When the B vacancy paired with a C substitutional on B in cubic boron nitride (charge +1, spin 3/2, about Cs symmetry, nucleus: B with 4 N at 1.52 to 1.59 Å, 4.08 Å from the atom with the most spin, mean of 2 alike) is calculated with DD-PBE0 on HSE06 geometries (remark: the sign means little, as η is near 1), the quadrupole coupling eQVzz/h of ¹¹B is -0.51 MHz.